We ran PBE on tetragonal NaGdO2 (I4_1/amd) (+1% biaxial strain parallel to (001)) and found that its maximum atom-resolved spin moment is 6.799 Bohr magnetons, its E_strained − E_unstrained is 1.741 meV/atom and its ⟨σ∥⟩ (tension positive) is 1.910 GPa.
When a free-standing 2D crystal of Cu2MnBr6 is calculated with PBEsol, the maximum atom-resolved spin moment is 3.334 Bohr magnetons.
When tetragonal PbVO3 (+1.6% (110) biaxial strain, out-of-plane dimension fixed) is calculated with r²SCAN, the maximum atom-resolved spin moment is 1.015 Bohr magnetons, the E_strained − E_unstrained is 3.202 meV/atom and the ⟨σ∥⟩ (tension positive) is 2.710 GPa.
We ran SCAN on tetragonal PFeO3 (P4mm) (at a pressure of 5 GPa) and found that its maximum atom-resolved spin moment is 3.913 Bohr magnetons.